First-principles data

Compound	Symmetry	System	Theory	Result
CrW4	R-3m, no. 166	-3% (11-20) biaxial strain	GGA-PBE	lattice parameter a 4.358 angstrom; unit cell dimension c 13.13 angstrom; ρ_calc 17.69 g/cm^3; mean nearest-neighbor separation 2.610 angstrom; distance from chromium to the closest atom in its first coordination shell 2.607 angstrom; longest center-to-vertex distance in the Cr coordination polyhedron 2.729 angstrom
ordered InP0.2Sb0.8	R3m, no. 160	-	GGA-PBE	lattice parameter a 4.600 angstrom; unit cell dimension c 56.36 angstrom; ρ_calc 5.269 g/cm^3; mean nearest-neighbor separation 2.781 angstrom